Computed values

crystal  symmetry  system  method  remark  result  experiment
MgHg3Te4  P-43m  electrons  r2SCAN with spin–orbit coupling  The undoped crystal's own electrons and holes change the coefficient by 10 μV/K or more up to 10¹⁸ per cm³ at 600 K and up to 10¹⁸ at 900 K, and the second set's often at heavier doping and lower temperature too. Those values hang on the gap, and on giving electrons and holes the same relaxation time. r2SCAN usually makes a gap too narrow. HSE06 gives these bands a gap of 0.48 eV  Seebeck coefficient (1e+18 cm⁻³ doping, 300 K) -99 uV/K; Seebeck coefficient (1e+19 cm⁻³ doping, 300 K) -42 uV/K  -
FeB-type MnB  -  -  PBEsol  -  resistivity at 300 K with current parallel to a 28 μΩ-cm; b-axis resistivity at 300 K 34 μΩ-cm; ρc(300 K) 18 μΩ-cm  resistivity = 57 μΩ cm (293 K)